DFT results

Crystal	Symmetry	Theory	Result	measured
SrCu2GeSe4	Ama2	r2SCAN+rVV10	formation energy -0.81 eV atom⁻¹	-
Ni5Sb4O15	P-3	HSE06	calculated direct band gap 1.45 eV; density 6.69 g/cc; ΔE vs. competing phases 57 meV/atom	-
RbGa3F8	P-1	r2SCAN+rVV10	calculated VBM–CBM gap 5.74 eV	-
ZnV7O17	P-1	r2SCAN	formation energy -2.47 eV atom⁻¹	-
GeSi2O6	C2/c	HSE06	calculated VBM–CBM gap 6.63 eV	-
TiGeSi(113) slab	Fdd2	RPBE	E_ads(H) from RPBE -0.07 eV	-
magnesium bromide (MgBr2)	P-31m	HSE06	calculated VBM–CBM gap 4.16 eV	MgBr2 (P-3m1): band gap = 8.2 eV
Fe3Al13	R3c	r2SCAN	shear modulus 73 GPa; tensile modulus 185 GPa	-